Calculated properties

[PBEsol] (001) superlattice composed of the perovskites CaTiO3 and CaHfO3, bilayer period of 1 + 1 cation planes, mechanically free, symmetry P21 (remark: not checked against measurements): lowest optical phonon frequency at q = 0 (40-atom cell, no non-analytic correction) = 78 cm-1, max. optical phonon freq. at Γ (40-atom cell, no NAC) = 810 cm-1
[PBEsol] (111) superlattice composed of the perovskites SrTiO3 and BaZrO3, bilayer period of 2 + 2 cation planes, mechanically free, symmetry P1 (remark: not checked against measurements): lowest optical phonon frequency at q = 0 (40-atom cell, no non-analytic correction) = 32 cm-1, max. optical phonon freq. at Γ (40-atom cell, no NAC) = 814 cm-1
[PBEsol] perovskite BaZrO3 with 2 Gd for Ba and 1 Ba vacancy in 8 formula units, lowest arrangement found, stress-free, space group Pmm2 (remark: not checked against measurements): lowest optical phonon frequency at q = 0 (39-atom cell, no non-analytic correction) = 58 cm-1, max. optical phonon freq. at Γ (39-atom cell, no NAC) = 779 cm-1
[PBEsol] perovskite (CaTiO3)_8 containing 1 substitutional Pb at Ca positions, stress-relaxed, Pm phase (remark: not checked against measurements): lowest optical phonon frequency at q = 0 (40-atom cell, no non-analytic correction) = 65 cm-1, max. optical phonon freq. at Γ (40-atom cell, no NAC) = 798 cm-1
[PBEsol] (110) superlattice composed of the perovskites CaTiO3 and CaZrO3, periodic 1/1 stack of cation planes, vanishing stress tensor, sp. gr. P21/c (remark: not checked against measurements): lowest optical phonon frequency at q = 0 (40-atom cell, no non-analytic correction) = 83 cm-1, max. optical phonon freq. at Γ (40-atom cell, no NAC) = 782 cm-1
[PBEsol] perovskite (SrHfO3)_8 containing 1 substitutional Ce at Hf positions, sp. gr. P-1, zero applied stress (remark: not checked against measurements): lowest optical phonon frequency at q = 0 (40-atom cell, no non-analytic correction) = 62 cm-1, max. optical phonon freq. at Γ (40-atom cell, no NAC) = 793 cm-1